DFT results

[transition-state theory on RPBE with r2SCAN+rVV10's prefactor] single Cu adatom at an A-type step on Cu(111) with Ni in every other edge site (remark: the same calculation in r2SCAN+rVV10 missed its lab check on barriers; the added element's arrangement is assumed; only a scale, as the barrier is under 3 kT): terrace site-to-site jump frequency per path at 25 °C = 1.5e+11 s⁻¹, terrace site-to-site jump frequency per path at 100 °C = 2.5e+11 s⁻¹, terrace site-to-site jump frequency per path at 250 °C = 4.5e+11 s⁻¹, terrace site-to-site jump frequency per path at 400 °C = 6.3e+11 s⁻¹
[r2SCAN+rVV10] OH-terminated amorphous Al2O3 (7.2 OH nm⁻²), reaction MoCl5 → MoCl4* + Cl* at a full inhibitor layer of benzotriazole (bound by benzotriazole + OH* → C6H4N3* + H2O; 3.6 per nm²), 1.11 nm² cell (remark: not checked against measurements; a structure isn't fully relaxed; one patch of a glass that a learned potential made; the slab has a lower form; the top may be a constrained point on the way into the layer): ΔE‡ relative to the separated reactants = 2.91 eV, ΔE_TS = E_TS(with inhibitor) − E_TS(without inhibitor), best site on each surface = 4.67 eV
[BEEF-vdW on rev-vdW-DF2 geometries] bare W(110) substrate, ordered monolayer of the phosphonic acid C6H7O3P (R-PO(OH)2 → RPO3H* + ½ H2, R = phenyl), 3.54 molecules per nm², 1 per cell (remark: not checked against measurements): reaction energy per molecule relative to the uncoated surface and gas-phase molecules (negative = favorable) = -2.55 eV, bare-substrate work function = 5.05 eV
[rev-vdW-DF2//r2SCAN+rVV10] atomic Cl adsorbed on fluorinated rutile SnO2(110), with 4.7 terminal F and 4.7 bridging F per nm², coverage 0.78 per nm² (remark: not checked against measurements; depends on the slab's thickness): adsorption energy E_ads (negative = exothermic) = -0.23 eV, E_ads (vs. ½ Cl2) = 1.18 eV
[r2SCAN+rVV10] Pca2₁ ZrO2 with 6.25% La on cation sites, compensated by vacancies on 1.56% of O sites, stress-free, one quasi-random Zr30La2O63 cell: unit-cell volume per cation site = 34.57 Å³, mean polar shift of the anions from ideal fluorite positions = 0.275 angstrom
[HSE06 on r2SCAN+rVV10 geometries] ilmenite polymorph of SrSnO3, stress-free (remark: not checked against measurements; the ilmenite-type cell's phonons weren't tested): energy with the perovskite phase taken as zero = 222.1 meV per formula unit
[HSE06 on r2SCAN geometries] amorphous indium zinc oxide with an atomic In:Zn ratio of 1:5, O atom (of a hydroxyl; neighbours Zn at 1.99 Å (which has 4 O), Zn at 2.04 Å (4 O), Zn at 2.10 Å (5 O); H at 0.966 Å; 0.97 Å from the defect) at interstitial H (charge +1; as a hydroxyl; nearest metals Zn at 2.3 Å, Zn at 2.4 Å, Zn at 2.4 Å, Zn at 2.5 Å and Zn at 2.9 Å) (remark: such values missed their lab check; a learned potential made the glass; includes a lasting rearrangement of the glass): oxygen-17 quadrupolar coupling C_Q = -6.32 MHz, quadrupolar asymmetry parameter η_Q = 0.18
[r2SCAN on r2SCAN+rVV10 geometries] Ge(100)-(2×1), with one OH and one H on each dimer, and every OH on the same side of the row, surface O atom (bonded to Ge, and to Hf of the adsorbate; level with the adsorbate-free surface's top heavy atom) beside the adsorbed product of the step O-H* + Hf(NEtMe)4 → O-Hf(NEtMe)3* + HNEtMe, coverage 0.78 per nm² (remark: the product may have lower forms): initial-state Bader charge of O (no core hole) = -1.27 e, Bader charge of O with the core hole (hole charge included) = -0.77 e
[optB88-vdW//rev-vdW-DF2] dissociation of adsorbed C2H5 into adsorbed C2H4 and H on the Al/Co-terminated CoAl(110) surface (remark: not checked against measurements): reaction energy for separately adsorbed reactants and products = -0.62 eV
[PBEsol (partly with r2SCAN force constants) + T-matrix and Boltzmann transport] GaP, gallium-site molybdenum (Mo_{Ga}), charge -1, no free-carrier scattering (remark: the same calculation in r2SCAN missed its lab check on dopants that give free carriers; the defect's scattering is probably a little low; from a small supercell, whose images affect the defect strongly): lattice thermal conductivity at room temperature for a defect concentration of 1 × 10¹⁷ cm⁻³ = 96.9 W/mK, κ_L at room temperature with 1 × 10¹⁸ defects/cm³ = 96.3 W/mK, κ_ph (T = 300 K, n_def = 1 × 10¹⁹ cm⁻³) = 91.1 W/mK, phonon thermal conductivity at room temperature and a defect density of 1 × 10²⁰ cm⁻³ = 65.9 W/mK, phonon heat conductivity for 1 × 10²¹ defects per cubic centimeter at room temperature = 32.1 W/mK
[r2SCAN-D4/SMD//B3LYP-D4] attack by H2O2, with retention of its O–O bond, that ruptures the Y–O bond of an Y(OH)2(H2O)-OY(OH)2(H2O) cluster representing Y2O3 in aqueous medium, 3 further explicit waters, etchant at 1 mol/L, an alternative to the lowest path found, a path on which the metal first binds the new group (remark: this method missed its lab check; the metal has fewer neighbors than in many solids, so may react far more easily than its film; the metal may hold too few waters; ωB97M-V's barriers on metals are below measured ones; forms with a further bridge, which can be much lower, were left out): largest free energy barrier at 25 °C measured from the reactants or any preceding minimum = 47.0 kJ mol⁻¹
[HSE06] 4H-CSi, phosphorus-carbon pair (P_{Si}–C_{i}), 4H polytype, charge +1, spin 1, on the hexagonal site of Si, about Cs symmetry, nucleus: C with 1 C at 1.36 Å, 1 P at 1.70 Å and 1 Si at 1.82 Å, part of the defect, 1.36 Å from the atom with the most spin: principal ¹³C hyperfine coupling constant of smallest magnitude = 0.01 MHz, principal ¹³C hyperfine coupling constant of intermediate magnitude = -7.49 MHz, A(¹³C) principal value (largest in magnitude) = 69.5 MHz, core-polarization contribution to the ¹³C isotropic hyperfine coupling constant = -32.4 MHz
[optB88-vdW//rev-vdW-DF2] the reaction PhEt* → cyclo[C(CHCH3)CHCHCHCHCH]* + H* on Ru(10-11), PhEt: ethylbenzene (remark: not checked against measurements): reaction energy for separately adsorbed reactants and products = -0.63 eV
[r2SCAN+rVV10] acetic acid adsorbed on amorphous SiO2 with 4.1 F per nm², coverage 0.69 per nm², intact (remark: one small patch, and a learned potential made the glass; the surface is metastable, as it has a lower form): total Bader charge summed over the adsorbate atoms, net of nuclear charge = 0.00 e, change in vacuum level on adsorption = -0.16 eV
[one-shot HSE06 on r2SCAN+rVV10 orbitals and geometries] a free-standing (0001) film of 10 cation layers cut from wurtzite (P63mc) AlN, 2×2 cell, with 3 × (OH⁻ added on the positive face and H⁺ added on the negative face) per 33 Å² cell (remark: not checked against measurements; sensitive to the arrangement of H; the k-mesh can miss a band edge): ionisation energy E_I on the P+ side = 6.02 eV, ionization potential of the negatively polarized surface = 3.28 eV, electron affinity (EA) on the face with positive polarisation charge = 3.56 eV, electron affinity (negative polarization face) = 0.81 eV, theoretical band gap (counting any surface states) = 2.46 eV
[r2SCAN] non-crystalline In–Ga–Zn oxide with [In]:[Ga]:[Zn] = 2:2:1, O atom (bonded to 1 In, 2 Ga and 1 Zn; 3.78 Å from the defect) at interstitial H (charge +1; as a hydroxyl; nearest metals In at 2.4 Å, In at 2.6 Å, Ga at 2.7 Å, In at 3.1 Å and In at 3.3 Å) (remark: such values missed their lab check; a learned potential made the glass; includes a lasting rearrangement of the glass): oxygen-17 quadrupolar coupling C_Q = -2.33 MHz, quadrupolar asymmetry parameter η_Q = 0.84
[LAK on r2SCAN geometries] non-crystalline In–Ga–Zn oxide with [In]:[Ga]:[Zn] = 5:1:6, In atom (neighbours O at 2.07, 2.15, 2.19, 2.19, 2.20 and 2.48 Å; nearest metal Zn at 2.91 Å; 5.59 Å from the defect) at an O vacancy holding one H (charge 0; as H on metal; the missing O was bonded to 2 In and 2 Zn; nearest metals In at 2.0 Å, Zn at 2.0 Å, In at 2.2 Å, Zn at 2.7 Å and Ga at 3.6 Å) (remark: a learned potential made the glass; this form is never the stable one in HSE06): site-projected s spin magnetisation (PAW sphere) = 0.001 electrons, p spin population ρ_p inside the atom's PAW sphere = 0.002 electrons, d-orbital spin population in the atom's PAW sphere = 0.001 electrons
[r2SCAN] non-crystalline In–Ga–Zn oxide with [In]:[Ga]:[Zn] = 1:1:4, Zn atom (neighbours O at 1.95, 1.97, 1.98 and 1.99 Å; nearest metal Zn at 2.85 Å), defect-free, quenched sample 1 (remark: not checked against measurements; a learned potential made the glass): initial-state ΔBE(Zn 1s) vs. the Zn mean in the defect-free film = -0.15 eV
[ωB97M-V/SMD//B3LYP-D4] the aqueous cleavage of the Si-O bond of Si(OH)2-O in the ring Si(OH)2O(SiH2O) (a cluster model of strained SiO2) by HF with H3O⁺, 3 further explicit waters, etchant at 1 mol/L, its parts already together, associative path (remark: this method missed its lab check): free energy of the pre-reaction complex with respect to the isolated reactants at 25 °C = 28.1 kJ mol⁻¹, Gibbs activation energy ΔG‡ of TS1 measured from the separate reactants (2 H transfers with formation of the Si-F bond, 25 °C) = 35.9 kJ mol⁻¹, free energy ΔG of the reaction intermediate referenced to infinitely separated reactants (adduct, 25 °C) = -12.0 kJ mol⁻¹, ΔG of the product complex vs. separated reactants (25 °C) = -96.5 kJ mol⁻¹
[scalar-relativistic Hartree-Fock] an isolated pair of neutral Ne and Na atoms, lowest electronic state found, classical scattering by the repulsive part of the potential, by centre-of-mass energy (remark: not checked against measurements): momentum-transfer cross section at 100 eV = 2.29 Å², momentum-transfer cross section at 300 eV = 1.06 Å², momentum-transfer cross section at 1000 eV = 0.438 Å², momentum-transfer cross section at 3000 eV = 0.172 Å²
[r2SCAN+rVV10] initially clean bixbyite In2O3(111) with 13.5 adsorbed H atoms per nm², 1.78 nm² cell (remark: a rebuilt layer, which a real surface needn't reach; electrons probably enter the slab's conduction band, so it's sensitive to the cell and method): vacuum level shift relative to the unmodified surface, referenced to the electrostatic potential deep in the slab = -0.64 eV
[r2SCAN+rVV10] atomic F adsorbed on GaN(0001), with three Cl for every four top Ga atoms, coverage 0.95 per nm² (remark: the slab has an unscreened polarization field; at best metastable, as a reacted form is lower in r2SCAN+rVV10): surface preparation energy (distortion to the adsorption geometry) = 1.50 eV, interaction energy of the deformed adsorbate and surface = -4.03 eV, dispersion component of the adsorption energy from the nonlocal correlation functional = -0.08 eV, adsorption-induced change in zero-point energy = 0.06 eV, highest harmonic wavenumber of the adsorbate = 608 cm⁻¹
[PBE0-D3(BJ)//ωB97X-D3(BJ)] reaction RuOCl(g) + e⁻ → RuO⁺(g) + Cl(g) + 2e⁻ (remark: not checked against measurements; a ground state's spin is unsure): thermodynamic threshold (T = 0 K) = 12.41 eV
[transition-state theory with Eckart tunneling on PW6B95-D3(BJ)//ωB97X-D3(BJ)] gas-phase reaction Si(CH3)3(NHSi(CH3)3) + SiF(OSiH3)3 → SiF(CH3)3 + Si(CH3)3(NHSi(OSiH3)3), second reactant: a molecular model of a fluoride; surface modeled: silica (remark: not checked against measurements; part of the path wasn't followed, so the barrier may be higher): decadic logarithm of the reaction rate constant in cm³ per molecule per second at 100 °C in the high-pressure limit = -30.6, decadic logarithm of the reaction rate constant in cm³ per molecule per second at 200 °C in the high-pressure limit = -28.1, decadic logarithm of the reaction rate constant in cm³ per molecule per second at 300 °C in the high-pressure limit = -26.4, decadic logarithm of the reaction rate constant in cm³ per molecule per second at 400 °C in the high-pressure limit = -25.2
[LDA] (Gd,Si):ZrO2, tetragonal P42/nmc, 6.25% Gd plus 3.12% Si cation-site substitution with compensating vacancies on 1.56% of O sites, stress-free, one quasi-random Zr29Gd2SiO63 cell (remark: not checked against measurements): mean high-frequency relative permittivity = 5.44
[rev-vdW-DF2] an adlayer of EtCp on Co(0001), 0.85 nm² cell: Φ at 4.7 adsorbates per nm² = 3.81 eV, mean net charge per adsorbate from Bader analysis, coverage 4.7 per nm² = -0.47 e
[r2SCAN-D4/SMD//B3LYP-D4] Si(OH)2F-OSi(OH)3 + NH2OH(aq) (Si–O cleavage, attack via the etchant's O, SiO2 cluster model), 3 further explicit waters, etchant at 1 mol/L, associative path (remark: this method missed its lab check): largest free energy barrier at 25 °C measured from the reactants or any preceding minimum = 74.5 kJ mol⁻¹, per-bond log10 TST rate (rate in s⁻¹) for 1 M etchant at T = 25 °C = -0.3
[HSE06 on r2SCAN geometries] amorphous In-Ga-Zn oxide (In:Ga:Zn = 2:3:1), In atom (bonded to 5 O; 3.34 Å from the defect) at an O vacancy holding one H (charge +1; as H on metal; the missing O was bonded to 2 In and 1 Ga; nearest metals Ga at 1.7 Å, In at 2.1 Å, In at 3.3 Å, In at 3.5 Å and Ga at 3.6 Å) (remark: such values missed their lab check, which had only other elements; a learned potential made the glass): QCC C_Q for In-115 = 367 MHz
[LAK + Boltzmann transport with a constant relaxation time] cubic AuCl3Cs, r2SCAN structure (remark: the same calculation in r2SCAN missed its lab check on Hall coefficients for a constant mean free path; without dispersion, so weakly bound layers or chains may lie too far apart): normal Hall coefficient at 295 K (low field, negative for n-type conduction) = 5.95 ×10⁻¹⁰ m³/C
[r2SCAN] beta-Ga2O3 [C2/m], interstitial Mo (remark: the spin is unsure; a lower state may be missing): Mo site-projected magnetic moment inside the PAW augmentation sphere, defect charge +4 = 1.72 μ_B, Mo site-projected magnetic moment inside the PAW augmentation sphere, defect charge +3 = 2.42 μ_B, Mo site-projected magnetic moment inside the PAW augmentation sphere, defect charge +2 = 1.73 μ_B
[B2GP-PLYP-D3(BJ)//ωB97X-D3(BJ)] reaction InH2Cl(g) + e⁻ → InH2⁺(g) + Cl(g) + 2e⁻ (remark: not checked against measurements): thermodynamic threshold (T = 0 K) = 10.82 eV
[HISS] N on O's site in amorphous In-Ga-Zn oxide (In:Ga:Zn = 5:1:3), at an O site originally bonded to Ga at 1.85 Å, Zn at 1.94 Å, Zn at 1.95 Å (remark: a learned potential made the glass; not checked against measurements, and a related check on crystals missed; a single hole may be bound too weakly; one site in one model): correlation energy U = 0.44 eV